Simulation summary

[r²SCAN+D3(BJ)] magnesium tin nitride (space group P-6m2): V/N = 13 A^3/atom
[PBE+D3(BJ)] SbSBr (space group Pnma), +1% biaxial strain in the (010) plane (remark: doubtful: the k-points may have missed a band edge, or a crossing of bands): electron effective mass = 0.39 mₑ
[DFT (PBE)] Ba3ZrNbSnO9 (space group Amm2): formation energy per atom = -2.8 eV per atom
[DFT (PBE)] manganese aluminum boride MAB phase, uniaxial strain ∥ [100]: -2.4%, transverse dimensions constant: average nearest-neighbour interatomic distance = 1.987 Å, distance from boron to the closest atom in its first coordination shell = 1.726 Å, longest center-to-vertex distance in the B coordination polyhedron = 1.726 Å
[r²SCAN0] strontium bismuth titanium oxide (SrBi2TiO6) (space group R32): calculated smallest direct gap = 2.466 eV
[DFT (PBEsol)] cadmium thiogallate (CdGa2S4), +1.5% uniaxial deformation along [100]: strain energy = 0.525 meV atom⁻¹, uniaxial stress σ (positive in tension) = 0.578 GPa
[PET-OMat-S (machine-learned potential)] BaPbSn2O6 (space group Amm2), +1.6% biaxial strain in the (001) plane, other dimensions held: strain energy = 6.829 meV atom⁻¹, mean in-plane stress (negative in compression) = 4.512 GPa
[DFT (PBEsol)] LaHfCoAu intermetallic (space group Amm2): density of states N(E) averaged over approximately EF ± 0.2 eV = 0.799 states/eV per atom, Fermi-surface average of vF = 3.412 10⁵ m/s
[DFT (PBEsol)] molybdenum nickel telluride (Mo6NiTe8) (space group R-3), fixed Mo6NiSe8 cell: density of states N(E) averaged over approximately EF ± 0.4 eV = 0.547 states/eV per atom
[PET-OMat-S+D3(BJ) (machine-learned potential)] In4GaAlSb6 (space group Cm), +2% uniaxial strain along [100]: V/N = 33 A^3/atom
[MACE-MPA-0 (machine-learned potential)] MgZnSi2As4 (space group I-4), -1.2% uniaxial deformation along [110]: strain energy = 0.746 meV atom⁻¹, uniaxial stress σ (positive in tension) = -0.862 GPa
[DFT (PBE)] strontium bismuth oxide (SrBi2O4), two-dimensional (2D) nanosheet, both in-plane lattice constants changed by +1.5%: calculated smallest direct gap = 2.950 eV
[DFT (PBEsol)] wurtzite aluminum arsenide (space group P63mc), -1.5% isotropic strain within the (0001) plane: lowest Γ-point phonon frequency excluding acoustic modes (imaginary reported as negative) = 65.59 cm-1, mean clamped-ion dielectric constant = 9.463, mean long-wavelength refractive index = 3.076; vs observed: unstrained AlAs (zincblende, F-43m): electronic permittivity 8.18, refractive index 3.3 (at 500 nm)
[GFN1-xTB (tight binding)] Al4P3Sb (space group Cm): lowest Γ-point phonon frequency excluding acoustic modes (imaginary reported as negative) = 39.82 cm-1
[DFT (PBE)] iridium cobalt palladium silicide (Ir2CoPdSi8) (space group R-3m): ρ = 7.111 g/cm3, average nearest-neighbour interatomic distance = 2.399 Å, unit cell dimension a = 3.977 Å, lattice constant c = 39.61 Å, mean bond length between the Ir site and its 8 nearest neighbours = 2.467 Å
[DFT (PBE)] sodium aluminum silicide (NaAlSi) (space group P4/nmm), -1% isotropic strain within the (110) plane: strain along the (110) plane normal = 0.752 %